Simulation summary

Calculations on a neutral S monovacancy (site 3 of 5) in Mg2Zn4S5Se (Cm) (36-atom cell) with r2SCAN meta-GGA yield a mean radial displacement of the defect's first coordination shell (positive outward) of -0.309 Å and a greatest distance moved by any host atom of 0.531 Å.
With r2SCAN meta-GGA, we obtain for a neutral Co-on-Zr antisite defect in ScZrCoSi2 (C2/m) (30-atom cell) a mean radial displacement of the defect's first coordination shell (positive outward) of -0.020 Å and a greatest distance moved by any host atom of 0.104 Å.
Calculations on a neutral Se monovacancy (site 2 of 7) in W3MoSSe7 (Pm) (24-atom cell) with r2SCAN+rVV10 yield a mean radial displacement of the defect's first coordination shell (positive outward) of -0.057 Å and a greatest distance moved by any host atom of 0.069 Å.
With DFT (PBEsol), we obtain for a neutral Cu monovacancy in PtNiCu2 (I4/mmm) (32-atom cell) a mean radial displacement of the defect's first coordination shell (positive outward) of -0.029 Å and a greatest distance moved by any host atom of 0.066 Å.
Calculations on a neutral Te-on-Se antisite in TeSe2 (C2) (24-atom cell) with r2SCAN+D3(BJ) yield a mean radial displacement of the defect's first coordination shell (positive outward) of 0.081 Å and a greatest distance moved by any host atom of 0.091 Å.
Calculations on a neutral Pt-on-Cu antisite defect (next to 7 Cu and 5 Pt) in Pt3NiCu4 (Amm2) (32-atom cell) with r2SCAN meta-GGA yield a mean radial displacement of the defect's first coordination shell (positive outward) of 0.032 Å and a greatest distance moved by any host atom of 0.082 Å.
With r2SCAN meta-GGA, we obtain for a neutral La monovacancy (site 2 of 5) in La14AlSn (P4/mmm) (32-atom cell) a mean radial displacement of the defect's first coordination shell (positive outward) of -0.038 Å and a greatest distance moved by any host atom of 0.306 Å.
Calculations on a neutral Pt monovacancy in Fe3PtNi4 (R-3m) (32-atom cell) with r2SCAN meta-GGA yield a mean radial displacement of the defect's first coordination shell (positive outward) of -0.076 Å and a greatest distance moved by any host atom of 0.097 Å.
With r2SCAN meta-GGA, we obtain for a neutral Sr vacancy in SrCaNI (P-6m2) (32-atom cell) a mean radial displacement of the defect's first coordination shell (positive outward) of 0.208 Å and a greatest distance moved by any host atom of 0.214 Å.
Calculations on a neutral Mg-on-Se antisite defect (5-fold site) in Ba3MgLa3Se8 (R-3m) (30-atom cell) with r2SCAN meta-GGA yield a mean radial displacement of the defect's first coordination shell (positive outward) of 0.254 Å and a greatest distance moved by any host atom of 0.821 Å.
Calculations on a neutral Al monovacancy (site 2 of 2) in BaPtAl2 (R3m) (32-atom cell) with r2SCAN meta-GGA yield a mean radial displacement of the defect's first coordination shell (positive outward) of -0.031 Å and a greatest distance moved by any host atom of 0.259 Å.
With r2SCAN meta-GGA, we obtain for a neutral Sr vacancy in Sr2TiRuO6 (Fm-3m) (40-atom cell) a mean radial displacement of the defect's first coordination shell (positive outward) of 0.067 Å and a greatest distance moved by any host atom of 0.087 Å.
With r2SCAN meta-GGA, we obtain for a neutral Al vacancy (next to 4 P) in Al8NP7 (P-4m2) (64-atom cell) a mean radial displacement of the defect's first coordination shell (positive outward) of -0.123 Å and a greatest distance moved by any host atom of 0.324 Å.
With r2SCAN meta-GGA, we obtain for a neutral As monovacancy (4-fold site) in Sr2Pd4GeAs3 (P-4m2) (30-atom cell) a mean radial displacement of the defect's first coordination shell (positive outward) of -0.017 Å and a greatest distance moved by any host atom of 0.090 Å.
With r2SCAN meta-GGA, we obtain for a neutral Co-on-Ti antisite (site 2 of 2) in Ti2Mn2Co2GaAl (P-4m2) (32-atom cell) (remark: doubtful) a mean radial displacement of the defect's first coordination shell (positive outward) of -0.071 Å and a greatest distance moved by any host atom of 0.169 Å.
Calculations on a neutral Si vacancy (3-fold site) in ScCoTiSi2 (C2/m) (30-atom cell) with r2SCAN meta-GGA yield a mean radial displacement of the defect's first coordination shell (positive outward) of -0.038 Å and a greatest distance moved by any host atom of 0.255 Å.
With r2SCAN meta-GGA, we obtain for a neutral Nb monovacancy (site 1 of 4) in Hf2Nb4CN5 (P3m1) (48-atom cell) a mean radial displacement of the defect's first coordination shell (positive outward) of 0.059 Å and a greatest distance moved by any host atom of 0.097 Å.
With r2SCAN meta-GGA, we obtain for a neutral Cu vacancy in CuInSn (R-3m) (24-atom cell) a mean radial displacement of the defect's first coordination shell (positive outward) of -0.067 Å and a greatest distance moved by any host atom of 0.086 Å.
Calculations on a neutral Sn vacancy in Ti5Ga2Sn (Fmmm) (32-atom cell) with DFT (PBEsol) yield a mean radial displacement of the defect's first coordination shell (positive outward) of -0.258 Å and a greatest distance moved by any host atom of 1.196 Å.
Calculations on a neutral Ga monovacancy (site 3 of 3) in Ga7N3As4 (R3) (42-atom cell) with r2SCAN meta-GGA (remark: doubtful: the result may have an error that comes from the set-up or the analysis) yield a mean radial displacement of the defect's first coordination shell (positive outward) of 0.365 Å.
With r2SCAN meta-GGA, we obtain for a neutral Yb vacancy in YbCd2Sb2 (P-3m1) (30-atom cell) a mean radial displacement of the defect's first coordination shell (positive outward) of -0.058 Å and a greatest distance moved by any host atom of 0.094 Å.
With r2SCAN meta-GGA, we obtain for a neutral O monovacancy (site 2 of 3) in Pb2HfNbO6 (I4mm) (30-atom cell) a mean radial displacement of the defect's first coordination shell (positive outward) of -0.124 Å and a greatest distance moved by any host atom of 0.207 Å.
Calculations on a neutral vanadium monovacancy in VMo7 (R-3m) (32-atom cell) with r2SCAN meta-GGA yield a mean radial displacement of the defect's first coordination shell (positive outward) of -0.009 Å and a greatest distance moved by any host atom of 0.017 Å.
Calculations on a neutral Pt monovacancy in MgPt4Pd4 (I4/mmm) (27-atom cell) with r2SCAN meta-GGA yield a mean radial displacement of the defect's first coordination shell (positive outward) of -0.042 Å and a greatest distance moved by any host atom of 0.103 Å.